DFT results

(0001)-oriented β-Si3N4 with 6.0 NH2 and 6.0 NH surface species per nm², band of the symmetric N-H stretch of hydrogen-bonded NH2 bonded to Si (one mode per cell) at the reacting site after the step N-H* + MoF6 → N-MoF5* + HF, 1.5 nm² surface cell
functional: DFT-PBEsol
remark: the product may have lower forms
mean internuclear distance r of the bonds taking part in the stretch: 1.025 Å

amorphous SiO2 with 4.1 OH/nm², reaction O-H* + Ru(tmm)(CO)3 → O-Ru(CO)3(tmm·H)* (Ru(tmm)(CO)3 = tricarbonyl(trimethylenemethane)ruthenium) at a full inhibitor layer of acetic acid (bound by AcOH + OH* → C2H3O2* + H2O; 3.4 per nm²), surface cell area 1.45 nm², p = 10 Pa
functional: transition-state theory on rev-vdW-DF2//r2SCAN+rVV10
remark: not checked against measurements; an unconfirmed saddle; one patch of a glass that a learned potential made; the product can fall back, so it assumes a further step that takes 1 s; the slab has a lower form; with estimated vibrations
log10 of the site-normalised net rate (s⁻¹) at 150 °C, parallel reactions not considered: -27.1
log10 of the site-normalised net rate (s⁻¹) at 250 °C, parallel reactions not considered: -24.6
log10 of the site-normalised net rate (s⁻¹) at 350 °C, parallel reactions not considered: -23.0

clean RuAl(110), surface Ru atom (bonded to 6 Al and 4 Ru, and to N of the adsorbate; 0.3 Å above the adsorbate-free surface's top heavy atom; one of 2 alike) beside intact adsorbed Ti(NMe2)4, surface concentration Γ = 1.00 nm⁻²
functional: r2SCAN+rVV10
d_min(Ru–Al): 2.57 Å
Ru-Al bond length (max): 2.75 Å
minimum bond distance r_min(Ru–Ru): 2.92 Å
length of the longest ruthenium–ruthenium bond: 3.17 Å
Ru(surface)-N(adsorbate) bond distance: 2.18 Å

reaction of SiF3-OPO(OH)2 (phosphosilicate glass model cluster) with HF2⁻ in water to break the Si–O bond, 3 added explicit waters, c(etchant) = 1 mol/L, along the associative path
functional: B3LYP-D4/C-PCM
remark: this method missed its lab check
Gibbs energy change at 25 °C on going from the structure at the foot of the ωB97M-V barrier to the one at its top: 23.7 kJ/mol